Task: estimate the PBE result for the FeTeS (100) surface (space group Pmn21, orthorhombic) (5.4 Å thick) (remark: doubtful).
Answer: work function 4.65 eV

Q: What does PBE give for the (010) surface of HfZrTiN3 (space group Imm2) (4.5 Å film)?
A: The work function is 2.70 eV.

Task: estimate the PBE result for Al4CoPt (space group I422, tetragonal).
Answer: volume 15.3 Å³/atom

Task: estimate the PBEsol result for a neutral sulfur-site vacancy in gamma-CaSO4 (space group P6222, hexagonal) (36-site supercell).
Answer: mean outward shift of the defect site's first shell of neighbours -0.281 Å and largest shift of a host atom 2.693 Å

Q: What does SCAN give for the B11 CuTi (100) surface (9.4 Å thick)?
A: The density of states within about 0.2 eV of the Fermi level is 0.785 states/eV per atom.

Q: What does PBE give for the Ti4CN (100) surface (space group C2/m, monoclinic) (13.4 Å thick)?
A: The density of states within about 0.2 eV of the Fermi level is 0.696 states/eV per atom.

Q: What does PET-OMat-S (machine-learned potential) give for Zn2Cd6S3Se5 (space group Cm)?
A: The bulk modulus is 50 GPa.

Q: What does PBE give for a neutral zinc-site vacancy (site 4 of 4) in Zn4S3Se (space group P3m1, trigonal) (32-site supercell)?
A: The mean outward shift of the defect site's first shell of neighbours is -0.018 Å and the largest shift of a host atom is 0.099 Å.

Task: estimate the LDA result for a sheet of Ge2SeTe (space group P21/m) (1 layer).
Answer: theoretical band gap 0.38 eV

Q: What does PBE give for the (010) surface of In3GaN4 (space group Cm) (3.5 Å film)?
A: The ionization potential is 5.38 eV.

Task: estimate the rVV10 result for the rutile-type IrO2 (001) surface (8.0 Å thick) (remark: doubtful: it includes the strain energy of another functional's geometry).
Answer: surface energy 2.75 J/m2

Task: estimate the r2SCAN result for TiNbAl6 (space group C2/m).
Answer: lattice constant a 9.403 Å, lattice constant b 3.824 Å and lattice constant c 7.654 Å